DFT results

## Cu2Ge2Ni3 (R-3m, no. 166), neutral interstitial hydrogen atom, 28-atom host supercell
HSE06 results
near-Fermi-level density of states (DOS, window half-width ≈ 0.4 eV): 0.276 states/eV per atom

## Ti9In3O2 (P-3m1), Zr substituting for Ti (13-fold site), 1 in 18
PBEsol results
near-Fermi-level density of states (DOS, window half-width ≈ 0.4 eV): 1.015 states/eV per atom

## AuY3Zn2 (P4/mmm, no. 123), neutral vacancy on the gold sublattice, 24-atom host supercell
PBEsol results
near-Fermi-level density of states (DOS, window half-width ≈ 0.4 eV): 0.865 states/eV per atom

## Mo2NbSi6 (C222, no. 21)
r2SCAN+D3(BJ) results
near-Fermi-level density of states (DOS, window half-width ≈ 0.4 eV): 0.252 states/eV per atom

## L12 MnNi3 (Pm-3m, no. 221), substitutional tin on the manganese site, x_Sn = 25%
HISS results
near-Fermi-level density of states (DOS, window half-width ≈ 0.4 eV): 0.258 states/eV per atom
spin polarization ratio near the Fermi energy: -12.63 %
net μ_spin per cell: 23.08 μ_B
max. atomic spin moment ms: 4.228 μ_B

## L21 AlNbRu2, substitutional cobalt on the ruthenium site, 1 in every 16 substituted
N12 results
remark: doubtful
near-Fermi-level density of states (DOS, window half-width ≈ 0.4 eV): 0.259 states/eV per atom

## CoGe3Ti4 (I4/mcm, no. 140)
LDA results
near-Fermi-level density of states (DOS, window half-width ≈ 0.4 eV): 1.052 states/eV per atom

## Nb3Se4 (P63/m, no. 176), substitutional arsenic on the niobium site, 1 in every 12 substituted
N12 results
near-Fermi-level density of states (DOS, window half-width ≈ 0.4 eV): 0.472 states/eV per atom

## CaCo2PSi (I4mm, no. 107), substitutional rhodium on the cobalt site, 1 in every 10 substituted
optPBE-vdW results
near-Fermi-level density of states (DOS, window half-width ≈ 0.4 eV): 0.619 states/eV per atom

## InPt4Sr (F-43m, no. 216)
LDA results
near-Fermi-level density of states (DOS, window half-width ≈ 0.4 eV): 0.394 states/eV per atom

## Sc5Si3 (P63/mcm, no. 193)
OFR2 results
near-Fermi-level density of states (DOS, window half-width ≈ 0.4 eV): 0.635 states/eV per atom

## AgAl8CuW2 (P312, no. 149)
r2SCAN+SOC results
near-Fermi-level density of states (DOS, window half-width ≈ 0.4 eV): 0.459 states/eV per atom

## Ti2RhPtCu2Al2 (P-4m2), neutral Pt vacancy, 32-atom cell
HSE03 results
near-Fermi-level density of states (DOS, window half-width ≈ 0.4 eV): 0.500 states/eV per atom

## Co2Ga2Y (I4/mmm, no. 139)
optB88-vdW results
near-Fermi-level density of states (DOS, window half-width ≈ 0.4 eV): 0.688 states/eV per atom

## Ti2SiGe3 (C222), Sn substituting for Si, 1 in 6
HSE12 results
near-Fermi-level density of states (DOS, window half-width ≈ 0.4 eV): 0.264 states/eV per atom

## Ta3Ti2C5 (R-3m), neutral Ta vacancy (site 2 of 2), 40-atom cell
r2SCAN+SOC results
near-Fermi-level density of states (DOS, window half-width ≈ 0.4 eV): 0.228 states/eV per atom